At the r2SCAN level, Ga<sub>5</sub>AlN<sub>6</sub> (space group P31m) shows a V/N of 11.2 Å³ per atom.